Calculated properties

| Crystal | Symmetry | Theory | Result |
|---|---|---|---|
| Sc4C5 | Pbam | r2SCAN | elongation ratio of the Wulff shape 1.21; flatness of the equilibrium crystal shape 1.25; fractional area of the dominant set of symmetry-equivalent faces on the Wulff polyhedron 53 %; mean specific surface energy of the Wulff polyhedron 1.339 J m-2; E_f of a 5 nm nanoparticle -0.400 eV atom⁻¹; ECS sphericity 0.88 |
| n = 2 Ruddlesden–Popper Sr3Ti2O7 | - | r2SCAN+rVV10 | elongation ratio of the Wulff shape 1; flatness of the equilibrium crystal shape 1.291; fractional area of the dominant set of symmetry-equivalent faces on the Wulff polyhedron 39 %; mean specific surface energy of the Wulff polyhedron 1.17 J m-2; E_f of a 5 nm nanoparticle -3.340 eV atom⁻¹; ECS sphericity 0.89 |
| Mg2NbN3 | C2/c | r2SCAN | elongation ratio of the Wulff shape 1.06; flatness of the equilibrium crystal shape 1.43; fractional area of the dominant set of symmetry-equivalent faces on the Wulff polyhedron 35 %; mean specific surface energy of the Wulff polyhedron 1.38 J m-2; E_f of a 5 nm nanoparticle -1.097 eV atom⁻¹; ECS sphericity 0.873 |
| Tl2SiSe3 | P-1 | r2SCAN+rVV10 | elongation ratio of the Wulff shape 1.3; flatness of the equilibrium crystal shape 1.59; fractional area of the dominant set of symmetry-equivalent faces on the Wulff polyhedron 25 %; mean specific surface energy of the Wulff polyhedron 0.24 J m-2; E_f of a 5 nm nanoparticle -0.486 eV atom⁻¹; ECS sphericity 0.823 |
| Mn5FeCo6 | Cmmm | r2SCAN | elongation ratio of the Wulff shape 1.005; flatness of the equilibrium crystal shape 1; mean specific surface energy of the Wulff polyhedron 2.42 J m-2; E_f of a 5 nm nanoparticle 0.077 eV atom⁻¹; ECS sphericity 0.97 |
| tetragonal Cd3P2 | - | r2SCAN+rVV10 | elongation ratio of the Wulff shape 1; flatness of the equilibrium crystal shape 1.02; fractional area of the dominant set of symmetry-equivalent faces on the Wulff polyhedron 94 %; mean specific surface energy of the Wulff polyhedron 0.54 J m-2; E_f of a 5 nm nanoparticle -0.013 eV atom⁻¹; ECS sphericity 0.87 |
| ThGa2 | P6/mmm | r2SCAN+rVV10 | elongation ratio of the Wulff shape 1; flatness of the equilibrium crystal shape 1.03; mean specific surface energy of the Wulff polyhedron 1.455 J m-2; E_f of a 5 nm nanoparticle -0.484 eV atom⁻¹; ECS sphericity 0.92 |
| Cu2TiTe3 | C2/m | r2SCAN | elongation ratio of the Wulff shape 1.18; flatness of the equilibrium crystal shape 2.66; fractional area of the dominant set of symmetry-equivalent faces on the Wulff polyhedron 56 %; mean specific surface energy of the Wulff polyhedron 0.236 J m-2; E_f of a 5 nm nanoparticle -0.432 eV atom⁻¹; ECS sphericity 0.71 |
| Ta5As4 | I4/m | r2SCAN+rVV10 | elongation ratio of the Wulff shape 1.49; flatness of the equilibrium crystal shape 1; fractional area of the dominant set of symmetry-equivalent faces on the Wulff polyhedron 59 %; mean specific surface energy of the Wulff polyhedron 1.557 J m-2; E_f of a 5 nm nanoparticle -0.365 eV atom⁻¹; ECS sphericity 0.88 |
| Zr2PTe | R3m | r2SCAN | elongation ratio of the Wulff shape 1; flatness of the equilibrium crystal shape 1.254; fractional area of the dominant set of symmetry-equivalent faces on the Wulff polyhedron 88 %; mean specific surface energy of the Wulff polyhedron 0.79 J m-2; E_f of a 5 nm nanoparticle -1.145 eV atom⁻¹; ECS sphericity 0.83 |
| TiGe | Pnma | r2SCAN+rVV10 | elongation ratio of the Wulff shape 1.11; flatness of the equilibrium crystal shape 1.04; fractional area of the dominant set of symmetry-equivalent faces on the Wulff polyhedron 42 %; mean specific surface energy of the Wulff polyhedron 1.529 J m-2; E_f of a 5 nm nanoparticle -0.457 eV atom⁻¹; ECS sphericity 0.90 |
| L12 TiAl3 | Pm-3m | r2SCAN | elongation ratio of the Wulff shape 1; flatness of the equilibrium crystal shape 1; fractional area of the dominant set of symmetry-equivalent faces on the Wulff polyhedron 96 %; mean specific surface energy of the Wulff polyhedron 1.086 J m-2; E_f of a 5 nm nanoparticle -0.262 eV atom⁻¹; ECS sphericity 0.86 |
| LuPd2Cu | Pnma | r2SCAN | elongation ratio of the Wulff shape 1.01; flatness of the equilibrium crystal shape 1.03; fractional area of the dominant set of symmetry-equivalent faces on the Wulff polyhedron 20 %; mean specific surface energy of the Wulff polyhedron 1.445 J m-2; E_f of a 5 nm nanoparticle -0.456 eV atom⁻¹; ECS sphericity 0.97 |
| HfTa4Mo5 | P4/mmm | r2SCAN | elongation ratio of the Wulff shape 1; flatness of the equilibrium crystal shape 1.07; mean specific surface energy of the Wulff polyhedron 2.75 J m-2; E_f of a 5 nm nanoparticle 0.225 eV atom⁻¹; ECS sphericity 0.95 |
| YZr2Ru3 | P4/mmm | r2SCAN | elongation ratio of the Wulff shape 1; flatness of the equilibrium crystal shape 1.07; fractional area of the dominant set of symmetry-equivalent faces on the Wulff polyhedron 21 %; mean specific surface energy of the Wulff polyhedron 2.186 J m-2; E_f of a 5 nm nanoparticle -0.312 eV atom⁻¹; ECS sphericity 0.97 |
| Ca4Mn2O7 | Cmce | r2SCAN | elongation ratio of the Wulff shape 1.11; flatness of the equilibrium crystal shape 1.13; fractional area of the dominant set of symmetry-equivalent faces on the Wulff polyhedron 35 %; mean specific surface energy of the Wulff polyhedron 0.937 J m-2; E_f of a 5 nm nanoparticle -2.717 eV atom⁻¹; ECS sphericity 0.85 |